{"formula": "SnSi7C2Ge6", "sg": "Imm2", "case": "neutral Sn-on-Si antisite (next to 2 C and 2 Ge), 32-atom cell, from the pure elements", "xc": "DFT (PBEsol)", "formation energy E_f [eV]": -0.6}
{"formula": "monoclinic Hg₅SSeTe₃", "sg": "Cm", "case": "neutral S antisite on the Te site (site 2 of 3), 30-atom supercell, referenced to the pure elements", "xc": "optPBE-vdW", "formation energy E_f [eV]": -0.1}
{"formula": "monoclinic PbP₂O₆", "sg": "P2₁/c", "case": "neutral vacant P site (site 1 of 4), 72-atom supercell, referenced to the pure elements", "xc": "PET-OMat-S (machine-learned potential)", "formation energy E_f [eV]": 9.9}
{"formula": "rhombohedral RbMg₄Sb₃", "sg": "R-3m", "case": "neutral vacant Mg site (4-fold site), 32-atom supercell, referenced to the pure elements", "xc": "MACE-MPA-0+D3(BJ) (machine-learned potential)", "formation energy E_f [eV]": 1.1}
{"formula": "hexagonal SiGe", "sg": "P6₃mc", "case": "neutral vacant Si site (site 1 of 3), 36-atom host supercell, Ge-rich regime", "xc": "DFT (PBEsol)", "remark": "doubtful", "formation energy E_f [eV]": 2.0}
{"formula": "monoclinic Hf₄SiC₂", "sg": "P2₁/m", "case": "neutral vacant Si site, 28-atom supercell, referenced to the pure elements", "xc": "r2SCAN+SOC", "remark": "doubtful: it includes the strain energy of another functional's geometry", "formation energy E_f [eV]": 2.8}
{"formula": "rhombohedral PtPdGe₄", "sg": "R-3m", "case": "neutral vacant Ge site (next to 1 Pd and 3 Pt), 24-atom supercell, referenced to the pure elements", "xc": "r2SCAN meta-GGA", "formation energy E_f [eV]": 0.4}
{"formula": "tetragonal FeNi₇", "sg": "P4/mmm", "case": "neutral vacant Ni site (site 3 of 3), 32-atom host supercell, Fe-rich regime", "xc": "SevenNet-l3i5 (machine-learned potential)", "formation energy E_f [eV]": 1.1}